HSE gives ullmannite-type IrSbS a complexity factor of the electrons in HSE06 of 4.6, an electron mass in HSE06, in the lightest direction of 1.41 mₑ, an electron mass in HSE06, in the heaviest direction of 1.41 mₑ, a least vertical distance from the electrons' band to the next, near its edge, in HSE06 of 0.04 eV, an assured complexity factor of the electrons in HSE06 of 0.2 and an assured density-of-states mass of the electrons in HSE06 of 2.23 mₑ.
HSE predicts that rhombohedral SbSiTe3 in R-3, #148 has a complexity factor of the electrons in HSE06 of 1.2, an electron mass in HSE06, in the lightest direction of 0.11 mₑ, an electron mass in HSE06, in the heaviest direction of 0.56 mₑ, a least vertical distance from the electrons' band to the next, near its edge, in HSE06 of 0.65 eV, an assured complexity factor of the electrons in HSE06 of 1.2 and an assured density-of-states mass of the electrons in HSE06 of 0.17 mₑ.
HSE gives chalcopyrite BeSnP2 a complexity factor of the electrons in HSE06 of 4, an electron mass in HSE06, in the lightest direction of 0.24 mₑ, an electron mass in HSE06, in the heaviest direction of 2.53 mₑ, a least vertical distance from the electrons' band to the next, near its edge, in HSE06 of 0.13 eV, an assured complexity factor of the electrons in HSE06 of 4 and an assured density-of-states mass of the electrons in HSE06 of 0.87 mₑ.
HSE predicts that monoclinic Li2SbF5 in Cm, #8 has a complexity factor of the electrons in HSE06 of 2.4, an electron mass in HSE06, in the lightest direction of 1.379 mₑ, an electron mass in HSE06, in the heaviest direction of 2.33 mₑ, a least vertical distance from the electrons' band to the next, near its edge, in HSE06 of 0.46 eV, an assured complexity factor of the electrons in HSE06 of 1 and an assured density-of-states mass of the electrons in HSE06 of 1.62 mₑ.
HSE predicts that monoclinic ZnAuGaSe3 in Cm, #8 has a complexity factor of the electrons in HSE06 of 0.9, an electron mass in HSE06, in the lightest direction of 0.07 mₑ, an electron mass in HSE06, in the heaviest direction of 0.10 mₑ, a least vertical distance from the electrons' band to the next, near its edge, in HSE06 of 2.09 eV, an assured complexity factor of the electrons in HSE06 of 0.9 and an assured density-of-states mass of the electrons in HSE06 of 0.08 mₑ.
HSE predicts that Ba2HfS4 in I4/mmm has a complexity factor of the electrons in HSE06 of 5.5, an electron mass in HSE06, in the lightest direction of 0.19 mₑ, a least vertical distance from the electrons' band to the next, near its edge, in HSE06 of 1.03 eV, an assured complexity factor of the electrons in HSE06 of 4.4, an assured density-of-states mass of the electrons in HSE06 of 0.76 mₑ and a least vertical distance from the electrons' band to the next, near its edge, in HSE06, up to 5 eV of 1.03 eV.
HSE gives monoclinic HgGa2Se3 in P21/m, #11 a complexity factor of the electrons in HSE06 of 4.8, an electron mass in HSE06, in the lightest direction of 0.18 mₑ, a least vertical distance from the electrons' band to the next, near its edge, in HSE06 of 0.10 eV, an assured complexity factor of the electrons in HSE06 of 4.8, an assured density-of-states mass of the electrons in HSE06 of 1.12 mₑ and a least vertical distance from the electrons' band to the next, near its edge, in HSE06, up to 5 eV of 0.10 eV.
HSE predicts that tetragonal Ba2OTe in P4/nmm, #129 has a complexity factor of the electrons in HSE06 of 1.2, an electron mass in HSE06, in the lightest direction of 0.30 mₑ, an electron mass in HSE06, in the heaviest direction of 0.96 mₑ, a least vertical distance from the electrons' band to the next, near its edge, in HSE06 of 0.80 eV, an assured complexity factor of the electrons in HSE06 of 1.2 and an assured density-of-states mass of the electrons in HSE06 of 0.43 mₑ.
HSE gives rhombohedral indium gallium zinc oxide in R3m, #160 a complexity factor of the electrons in HSE06 of 1, an electron mass in HSE06, in the lightest direction of 0.25 mₑ, an electron mass in HSE06, in the heaviest direction of 0.25 mₑ, an assured complexity factor of the electrons in HSE06 of 1, an assured density-of-states mass of the electrons in HSE06 of 0.25 mₑ and a least vertical distance from the electrons' band to the next, near its edge, in HSE06, up to 5 eV of 3.00 eV.
HSE gives ZnHfN2 in P3m1 a complexity factor of the electrons in HSE06 of 9.6, an electron mass in HSE06, in the lightest direction of 0.66 mₑ, an electron mass in HSE06, in the heaviest direction of 2.41 mₑ, a least vertical distance from the electrons' band to the next, near its edge, in HSE06 of 1.78 eV, an assured complexity factor of the electrons in HSE06 of 8.6 and an assured density-of-states mass of the electrons in HSE06 of 3.47 mₑ.
HSE gives orthorhombic BaY2MgO5 in Immm, #71 a complexity factor of the electrons in HSE06 of 1, an electron mass in HSE06, in the lightest direction of 0.53 mₑ, an electron mass in HSE06, in the heaviest direction of 0.96 mₑ, a least vertical distance from the electrons' band to the next, near its edge, in HSE06 of 2.25 eV, an assured complexity factor of the electrons in HSE06 of 1 and an assured density-of-states mass of the electrons in HSE06 of 0.74 mₑ.
HSE predicts that orthorhombic Ba2Sc2O5 in Pbam, #55 has a complexity factor of the electrons in HSE06 of 1, an electron mass in HSE06, in the lightest direction of 0.69 mₑ, an electron mass in HSE06, in the heaviest direction of 1.95 mₑ, a least vertical distance from the electrons' band to the next, near its edge, in HSE06 of 0.05 eV, an assured complexity factor of the electrons in HSE06 of 1 and an assured density-of-states mass of the electrons in HSE06 of 1.09 mₑ.